First-principles data

[DD-PBE0 on HSE06 geometries] GaN, substitutional manganese on the gallium site adjacent to a gallium vacancy (Mn_Ga–V_Ga), charge -3, spin 2, about Cs symmetry, nucleus: Mn with 4 N at 1.83 to 2.07 Å, part of the defect and with the most spin (remark: transition-metal guests' couplings missed their lab check; may be spin-contaminated; the orbital term is left out, and may be large): isotropic ⁵⁵Mn hyperfine coupling a = -99.3 MHz, axial ⁵⁵Mn hyperfine coupling b (A∥ = a + 2b) = -20.1 MHz
[PBEsol on HSE06 geometries] sinoite (Si2N2O), substitutional manganese on the silicon site (Mn_Si), charge -2, spin 5/2, about C1 symmetry, nucleus: Mn with 1 O at 1.92 Å and 3 N at 1.99 to 2.02 Å, part of the defect and with the most spin (remark: transition-metal guests' couplings missed their lab check; the orbital term is left out, and may be large): isotropic ⁵⁵Mn hyperfine coupling a = -95.7 MHz, axial ⁵⁵Mn hyperfine coupling b (A∥ = a + 2b) = 0.97 MHz